First-principles data

Compound; Symmetry; System; Method; Remark; Result
orthorhombic CuS; Cmcm; -; r2SCAN with spin–orbit coupling; The undoped crystal's own electrons and holes change the coefficient by 10 μV/K or more up to 10²¹ per cm³ at 300 K, up to 10²¹ at 600 K and up to 10²¹ at 900 K, and the second set's often at heavier doping and lower temperature too. Those values hang on the overlap, and on giving electrons and holes the same relaxation time. r2SCAN can close a real gap. HSE06 gives these bands no gap; "undoped carriers of each sign (300 K) 7e+21 per cm³; undoped carriers of each sign (600 K) 7e+21 per cm³; undoped carriers of each sign (900 K) 7e+21 per cm³"
Ga2SeS2; Imm2; holes; HSE06 with spin–orbit coupling; -; "highest power factor over relaxation time (300 K) 11 ×10¹⁰ W/(m K² s); highest power factor over relaxation time (600 K) 32 ×10¹⁰ W/(m K² s); highest power factor over relaxation time (900 K) 48 ×10¹⁰ W/(m K² s)"
Ca2FeTaO6; P21/c; -; r2SCAN+U and HSE06; -; "electronic permittivity 4.52; ionic permittivity 28.6; refractive index 2.13; birefringence 0.014; reflectance below the gap 0.130; electronic polarisability 15.1 Å³ per formula unit"
Sr₃HoRhO₆; No. 167; 600 K; DFT (r2SCAN); -; "median free path (heat carriers) 13 nm; median speed (heat carriers) 2.9 km/s; median lifetime (heat carriers) 3.8 ps"